gallium telluride (GaTe), Ga_Te[0] in a sheet, 36-atom cell
functional: DFT (PBEsol)
distance between the outermost atomic planes: 5.040 Å
mean radial displacement of the defect's first coordination shell (positive outward): 0.063 Å
maximum host-atom displacement: 0.090 Å

Ta2VS6, sheet
functional: DFT (PBEsol)
remark: doubtful: the cell and its end members may not have kept one structure
mixing energy relative to isostructural TaS2 and VS2 sheets: 5.755 meV per atom

magnesium silicon nitride (MgSiN2) [P3m1], C_N (3-fold site), 1 in 18
functional: DFT (PBEsol)
remark: doubtful: the moment doesn't fit the electron count, so bands are partly filled on this k-mesh
total spin magnetic moment of the cell: 0.778 μB
largest atomic spin magnetic moment: 0.072 μB

KNaGa3 [I4/mmm]
functional: PET-MAD-S 1.6 (machine-learned potential)
remark: doubtful: the cell and its end members may not have kept one structure
energy of mixing ΔE_mix (reference states: K2Ga3 and Na2Ga3, both in space group I4/mmm): 4.078 meV per atom

Cd2P3I [C2/c], (001) surface, 14.7 Å film
functional: PBE+D3(BJ)
remark: doubtful: it includes the strain energy of another functional's geometry
surface energy σ: 0.92 J/m^2

In2AlP2Sb [Imm2], (010) surface, 4.2 Å film
functional: DFT (PBE)
electron affinity (EA): 3.55 eV

TiIr3O8 [P2/m], neutral Ir vacancy (site 1 of 2), 24-atom cell
functional: DFT (PBE)
density of states within about 0.4 eV of the Fermi energy: 0.475 states/eV per atom

LiNiOS [P3m1], (11-20) surface, 7.5 Å film
functional: DFT (PBE)
computed E_gap: 0.00 eV